DFT results

r2SCAN on r2SCAN+rVV10 geometries run on amorphous HfO2 with 6.7 F per nm², surface Hf atom (bonded to 7 O, and to O of the adsorbate; 4.6 Å below the adsorbate-free surface's top heavy atom) beside reacted HCOOH (split into CHO2 (on Hf) and H (on O)), coverage 0.84 per nm² (remark: one small patch, and a learned potential made the glass; the surface is metastable, as it has a lower form; other products may be lower) finished: ground-state QTAIM charge of Hf = 2.63 e, Bader charge of Hf with the core hole (hole charge included) = 2.78 e
HSE06 on r2SCAN geometries run on amorphous In-Ga-Zn oxide (In:Ga:Zn = 1:3:2), In atom (bonded to 4 O and 1 H; to 5 O without the defect; 1.95 Å from the defect) at an O vacancy holding one H (charge +1; as H on metal; the missing O was bonded to 2 In and 1 Ga; nearest metals In at 1.9 Å, In at 2.1 Å, Ga at 2.8 Å, Zn at 3.3 Å and Ga at 3.4 Å) (remark: such values missed their lab check, which had only other elements; a learned potential made the glass) finished: ¹¹⁵In NQCC (C_Q) = 323 MHz
r2SCAN with half a core hole run on amorphous In-Zn oxide (In:Zn = 1:2), O atom (neighbours Zn at 1.99 Å (which has 4 O), In at 2.09 Å (5 O), In at 2.18 Å (6 O)), defect-free, quenched sample 1, 1 eV broadening, energy scale calibrated to ZnO's measured peak (remark: not checked against measurements; a learned potential made the glass) finished: maximum cross-section σ_max of the 1st of 3 O K-edge absorption peaks = 0.95 Mb, O K-edge XAS peak cross-section (peak 2 of 3) = 1.03 Mb, σ_abs at the 3rd of 3 O K-edge peaks = 0.42 Mb
DD-PBE0 on HSE06 geometries run on zinc-blende GaP (space group F-43m), Zr on Ga's site, charge -1, spin 1, about Td symmetry, nucleus: Ga with 4 P at 2.33 to 2.37 Å, 3.91 Å from the atom with the most spin, mean of 12 alike (remark: a mean over unlike nuclei or directions) finished: N↑ − N↓ in the atom's Voronoi cell = 0.023 electrons
r2SCAN meta-GGA run on alpha-aluminum(III) oxide, Ta interstitial defect, M_tot = 1 μ_B at q = 0, M_tot = 2 μ_B at q = -1, metastable state at q = 0 (remark: one charge is never the lowest (negative U); the spin is unsure; from an extrapolated curve; such values missed their lab check) finished: relaxation energy in charge state -1, from the equilibrium geometry of charge state 0 = 2.30 eV
HISS run on V_O near the GeO2/Ge(111) interface, depth 3.0 Å from interface 1 into amorphous GeO2, site bonded to 2 Ge, EF at VBM(Ge), relative to gas-phase O2 molecules (remark: one site in one model; not converged with the cell's size; not checked against measurements) finished: E_form(q = +2) = 5.04 eV
LDA on PBEsol geometries run on cobalt disilicide (space group #225), C atoms dispersed at random in the lattice interstices, 2.9 for every 100 lattice sites, starting position chosen with an ML potential (remark: the interstitials may not be on their most stable site; not fully relaxed) finished: g(EF), electronic density of states per atom at the Fermi level = 0.26 states/(eV atom)
r2SCAN+rVV10 run on 1T-PtSe2-monolayer-supported Nb6 cluster (remark: this method missed its lab check; reactions weren't searched for, so a lower one may exist) finished: energy of the surface-bond-breaking configuration relative to the lowest-energy intact configuration = -12.97 eV
DD-r2SCAN run on zinc-blende InP (space group F-43m), Mo on In's site, in its lowest form at each charge finished: V_rel (q = +1, EF = VBM) = -7.1 Å3, charge-state +1 relaxation volume, Fermi level pinned to the conduction band edge = 7.0 Å3, rate of change of the formation energy with equibiaxial tensile strain in (001), charge +1, Fermi level at the top of the valence band = 29 meV/%, formation energy strain slope, uniaxial tension ∥ [110], q = +1, EF − E_VBM = 0 = 14 meV/%
DFT (PBEsol) run on beryllium telluride (space group #216), tensile axis ∥ [100], all other σij = 0 (remark: the same calculation in r2SCAN missed its lab check; in r2SCAN an instability sets in before the peak) finished: ideal tensile strength (first maximum of the true stress) = 24.7 GPa
optB88-vdW//rev-vdW-DF2 run on N2H4 on CH2CHCH2-precovered Ir(111) (2.9 CH2CHCH2/nm²), lateral cell area: 1.03 nm² (remark: the same calculation in rev-vdW-DF2 missed its lab check on clean surfaces) finished: adsorption energy, with more negative values meaning stronger binding = -1.08 eV, change in adsorbate binding energy from the clean surface (positive = weakened, negative = strengthened) = 0.57 eV
r2SCAN+rVV10 run on GaN(10-10) terminated with one F per top Ga and one H per top N, after adsorption of 4.1 HF per nm², removal of one surface atom as GaF3(g), A = 0.99 nm² per surface cell (remark: not checked against measurements; a rebuilt layer, which a real surface needn't reach; an upper bound) finished: lowest removal energy found among the sites, with any ligands supplied by the surface = 2.74 eV
optB86b-vdW run on few-layer WSe2 (8 layers, stacked AbA/BcB/CaC/AbA/BcB/CaC/AbA/BcB), stacking listed bottom to top, anions in uppercase (remark: not checked against measurements; sensitive to the choice of valence shells) finished: binding energy per pair of adjacent layers = 24.88 meV/Å²
LC-ωPBE-D3(BJ)/SMD//B3LYP-D4 with no outer waters and a literature proton hydration energy run on H⁺ release from [Au(C2HO4)(H2O)3]²⁺ yielding [Au(C2O4)(H2O)2]⁺ + H2O in water, ligand, in any protonation state: oxalate (remark: the same calculation in ωB97M-V/SMD missed its lab check; the method's mean absolute error on like measurements is 4.1 log units) finished: −log Ka at 25 °C = -18.8
r2SCAN+rVV10 run on fluorinated (110) surface of rutile TiO2 carrying 5.2 F/nm² in terminal positions and 5.2 F/nm² in bridging positions, etch step *TiF + HF(g) → *TiF-F + H (on 1 O) (HF splitting its H-F bond), A = 1.15 nm² per surface cell (remark: not checked against measurements; an adsorbed atom ends beneath the surface; other bonds change too; sensitive to the slab's thickness; the surface is metastable, as it has a lower form) finished: reaction energy of the same dissociation from separated reactants to the lowest-energy product found (bonding may differ from the equation) = 0.07 eV
r2SCAN+rVV10//rev-vdW-DF2 run on Ni(CH2CHCH)/SiCl-covered δ-Ni2Si(100) (b < a < c, Ni-terminated, 8.6 SiCl/nm²), lateral cell area: 1.05 nm² (remark: the same calculation in rev-vdW-DF2 missed its lab check on clean surfaces; the layer rearranges into a higher form than its reference, and a lower one may exist; the layer has a lower arrangement that the search missed) finished: formation energy referenced to solid Ni and gas-phase CH4 and H2 = 4.81 eV, change in adsorbate binding energy from the clean surface (positive = weakened, negative = strengthened) = 1.80 eV